Calculated properties

single-layer WS2 with an amorphous HfO2 overlayer, Hf atom (bonded to 5 O at 1.99 to 2.13 Å; 2.1 Å into the amorphous HfO2 from the interface) in a stack / HSE06 on HSE06+D3(BJ) geometries (remark: one small model of the interface) / IAO partial charge on Hf in the ground state 1.54 e
HfO2 on GaAs(001) with Ga termination, Hf atom (bonded to 6 O at 1.97 to 2.55 Å; 1.9 Å into the amorphous HfO2 from the interface) in a stack / HSE (remark: one small model of the interface) / IAO partial charge on Hf in the ground state 1.58 e
Hf0.5Zr0.5O2/SiO2 on Si(001), Hf atom (bonded to 7 O at 2.00 to 2.56 Å; 2.0 Å into the amorphous Hf0.5Zr0.5O2 from the SiO2/Hf0.5Zr0.5O2 interface nearest the channel's lower face) in a stack / HSE (remark: one small model of the interface) / IAO partial charge on Hf in the ground state 1.54 e
HfO2 on SiO2 (both amorphous), Hf atom (bonded to 5 O at 1.93 to 2.13 Å; 2.0 Å from the defect's centre; 1.3 Å into the amorphous HfO2 from the interface) at an O vacancy (charge +2; 0.3 Å into the amorphous HfO2 from the interface) in a stack / HSE (remark: one small model of the interface; includes a wider rearrangement of the stack; atoms move off their sites) / IAO partial charge on Hf in the ground state 1.58 e
layer of (100)-oriented o-Hf0.5Zr0.5O2 with an amorphous SiO2 underlayer, Hf atom (bonded to 6 O at 2.06 to 2.59 Å and 1 Si at 2.68 Å; 1.7 Å from the defect's centre; 1.2 Å into the orthorhombic Hf0.5Zr0.5O2 from the interface) at an O vacancy (charge -2; 0.3 Å into the orthorhombic Hf0.5Zr0.5O2 from the interface) in a stack / HSE (remark: one small model of the interface; the alloy is an ordered stand-in) / IAO partial charge on Hf in the ground state 1.12 e
La2O3 on HfO2 (both amorphous), Hf atom (bonded to 8 O at 2.11 to 2.49 Å; 4.4 Å into the amorphous HfO2 from the interface) in a stack / HSE (remark: one small model of the interface) / IAO partial charge on Hf in the ground state 1.58 e
HfO2 on In3GaZn2O8 (both amorphous), Hf atom (bonded to 6 O at 2.02 to 2.25 Å; 0.1 Å into the amorphous In3GaZn2O8 from the interface) in a stack / HSE (remark: one small model of the interface) / IAO partial charge on Hf in the ground state 1.62 e